r2SCAN+rVV10 run on rhombohedral Al5BiP4 in #166, no spin finished: V/N = 22.9 Å3/atom
r2SCAN meta-GGA run on CaAgCuCl4 in P42/mnm finished: V/N = 23.9 Å3/atom